{"compound": "As3 Cs1 F10", "space_group": "Cm, #8", "method": "r²SCAN", "formation enthalpy [eV per atom]": -2.38}
{"compound": "Os1 Ru1 Te4", "space_group": "P2/m, #10", "method": "r²SCAN", "formation enthalpy [eV per atom]": -0.28}
{"compound": "Al2 Cr1 Se4", "space_group": "P42/mnm, #136", "method": "r²SCAN", "magnetic moment [μ_B/atom]": 0.57}
{"compound": "F2 I2 Pb2 Xe1", "space_group": "I4/mmm, #139", "method": "HSE06", "theoretical band gap [eV]": 3.09}